DFT (r2SCAN) run on cubic AlN (space group #225), -1.6% biaxial strain parallel to (111) finished: calculated band gap = 5.58 eV [measured: unstrained AlN (wurtzite, P63mc): band gap 6.2 eV (298 K)]
DFT (PBE) run on orthorhombic La₂AlTaO₇ (space group #65) finished: calculated band gap = 0.66 eV